Computed values

At the PBE0-D3(BJ)/SMD//B3LYP-D4 with 12 explicit outer waters level, the reaction of [Hg(H2O)6]²⁺ with CH2N5⁻ in water to give [Hg(CH3N5)(OH)(H2O)2]⁺ and 3 H2O (ligand, in any protonation state: 5-aminotetrazolate) (remark: the same calculation in ωB97M-V/SMD missed its lab check; the method's mean absolute error on like measurements is 2.2 log units) shows a log10 of the binding constant at 25 °C of 8.7.
At the r²SCAN+rVV10 level, the reaction Si-N + HF → Si-F + H-N of one molecule with one Si-N bond in amorphous Si52N56H16 (a model of Si-rich SiN:H at 13 at.% H concentration) (at one 1.71 Å bond picked as typical, with the attacked Si bonded to 1 H and 3 N, and the leaving N to 3 Si at angles of 115° and 118° to the bond, at the transition state) (remark: the glass is a bond-switching model; the attacked bond doesn't fully break) shows a distance from the attacked Si to the leaving N of 1.82 Å, a distance from the attacked Si to the molecule's F of 2.22 Å, a distance from the molecule's F to the transferred H of 1.65 Å and a distance from the leaving N to the transferred H of 1.05 Å.
According to LAK + Landauer transport, C at the Σ13 (320)[001] symmetric tilt grain boundary in fcc Cu (interstitial, 1.45 solute atoms per nm²) (remark: the same calculation in r2SCAN missed its lab check on pure metals' clean boundaries; may not be converged) has a specific resistance added to the clean boundary's of 0.192 fΩ m², a specific resistance of 0.312 fΩ m², a mean electron reflection probability of 26.6 % and a Landauer conductance per area of 0.8533 ×10¹⁵ S/m².
At the scalar-relativistic r²SCAN level, the Y + Tl system (two neutral atoms in free space) (lowest state found, V(r)/(Z_1Z_2e²/4πε_0r)) (remark: not checked against measurements; lacks spin-orbit coupling, which matters here) shows a screening function (1.1 Å apart) of 0.00436, a screening function (1.2 Å apart) of 0.00316, a screening function (1.3 Å apart) of 0.00231, a screening function (1.4 Å apart) of 0.00170, a screening function (1.5 Å apart) of 0.00126 and a screening function (1.6 Å apart) of 0.000925.
At the DFT (r2SCAN) level, a N_O-C_O pair in β-gallium(III) oxide (C2/m, monoclinic) (charge +1, on the O site with 3 Ga at 1.84 to 1.94 Å, atom: N with 1 C at 1.30 Å and 2 Ga at 1.93 to 2.08 Å, part of the defect) shows a Bader charge of N (ground state) of -1.45 e.
According to ωB97X-D3(BJ), the gas-phase abstraction Al(C2H5)3 + OH → Al(C2H4)(C2H5)2 + H2O has a C-H distance (reacting bond in the first reactant) of 1.10 Å, a C-H Mayer bond order (reacting bond in the first reactant) of 0.96, a Hirshfeld charge on the Al in the first reactant of 0.57 e and a Hirshfeld charge on the C at the reaction site in the first reactant of -0.12 e.
At the ωB97X-D3(BJ) (ωB97X-V for some structures) level, the gas-phase reaction MoOF4 + Si(OH)(CH3)(OSiH3)2 → MoO(OSi(CH3)(OSiH3)2)F3 + HF (second reactant: a molecular model of a silanol beside a methyl; surface modeled: a low-k organosilicate) shows an activation entropy at 298 K and 1 bar (from separated reactants, singlet path) of -192.0 J/(mol K) and a zero-point contribution to the activation enthalpy (from separated reactants, singlet path) of -4.6 kJ/mol.
At the CCSD(T)//ωB97X-D3(BJ) level, the reaction SiFI(g) + e⁻ → SiF⁺(g) + I(g) + 2e⁻ (remark: not checked against measurements) shows a thermochemical threshold energy at 0 K of 10.38 eV.
According to DFT (PBEsol), wurtzite-structure Al0.67Sc0.33N with 8.33% of its cation sites occupied by Ga ((0001)-oriented film at +2% epitaxial strain, biaxial, one Al28Sc16Ga4N48 special quasirandom structure, uniform switching through the hexagonal layered (h-BN-type) phase) (remark: the same calculation in r2SCAN+rVV10 missed its lab check; real films switch at far lower fields) has an intrinsic coercive field from the path's steepest slope (forward) of 11.6 MV/cm and an intrinsic coercive field from the path's steepest slope (backward) of 11.6 MV/cm.
According to HSE06 on r²SCAN geometries, an O atom (neighbours Ga at 1.83 Å (which has 4 O), Zn at 1.87 Å (3 O), Zn at 1.97 Å (4 O); 2.94 Å from the defect) at an O vacancy (charge +1; the missing O was bonded to 1 Ga and 2 Zn; nearest metals Zn at 1.6 Å, Ga at 1.8 Å, Zn at 2.4 Å, Ga at 3.2 Å and Zn at 3.4 Å) in amorphous Ga-Zn oxide (Ga:Zn = 1:2) (remark: a learned potential made the glass; this form is never the stable one in HSE06) has a net s spin on the atom (in its PAW sphere) of 0.003 electrons and a net p spin on the atom (in its PAW sphere) of 0.072 electrons.
According to PBEsol ΔSCF on r²SCAN geometries, a Hg_Ga center in IGZO (P2/m, monoclinic) (Ga and Zn ordered in rows, charge -1, atom: Zn with 5 O at 1.99 to 2.12 Å, 3.2 Å from the defect) (remark: such values missed their lab check, which had only other elements) has a core-level Zn 2p binding-energy shift (relative to the perfect crystal) of -0.53 eV.
At the B2GP-PLYP-D3(BJ)//ωB97X-D3(BJ) level, the gas-phase dissociative ionization e⁻ + BF3(OMe2) → BF3⁺ + Me2O + 2 e⁻ (remark: not checked against measurements) shows a thermochemical threshold energy at 0 K of 16.03 eV.
At the DFT (r2SCAN) level, an isolated [10-10] wire in vacuum, 0.73 nm in diameter, of tantalum nitride (P-6m2, hexagonal) (20 atoms/cell, cell formula Ta10N10) shows a share of the bulk's bonds lost in the ideal cut (bonds of up to 2.67 Å) of 32 % and a share of undercoordinated atoms in the ideal cut of 80 %.
According to HISS, interstitial O in amorphous In-Ga oxide (In:Ga = 1:2) (at a site where it rests at charge 0 as a peroxide ion, with O bonded to Ga at 1.82 Å, and O bonded to Ga at 1.81 Å, Ga at 2.22 Å, Fermi level at the conduction band minimum, against ½O2) (remark: a learned potential made the glass; not checked against measurements, and a related check on crystals missed; one site in one model) has a formation energy (charge 0) of 1.18 eV.
At the harmonic transition-state theory on r²SCAN+rVV10//rev-vdW-DF2 level, the reaction Ti(N(CH3)2)(NH2)* → Ti(NH2)* + N(CH3)2* on N/Ti-terminated TiN(100) (remark: the same calculation in rev-vdW-DF2 missed its lab check on barriers) shows a log10 of the forward rate constant in s⁻¹ (200 °C) of -9.8, a log10 of the forward rate constant in s⁻¹ (300 °C) of -5.9, a log10 of the forward rate constant in s⁻¹ (400 °C) of -3.1 and a log10 of the backward rate constant in s⁻¹ (300 °C, per site at unit coverages) of 7.8.
According to PBE0-D3(BJ), the gas-phase reaction SiHMe3 → SiMe2 + CH4 has a reaction enthalpy at 298 K of 229.5 kJ/mol and a reaction entropy at 298 K and 1 bar of 157 J/(mol K).